r2SCAN+D4 predicts that a neutral S vacancy (3-fold site) in Bi4As2S3 (P-3m1) (36-atom cell) has a calculated widest gap near the Fermi level of 0.393 eV and a calculated gap between filled and empty levels of 0.203 eV. r2SCAN gives rhombohedral HfZr$_3$Cr$_2$Mn$_6$ (R3m) (remark: doubtful: it includes the strain energy of another functional's geometry) an energy of mixing from Zr2CrMn3 and Hf2CrMn3 in the R-3m structure of 1.220 meV/atom.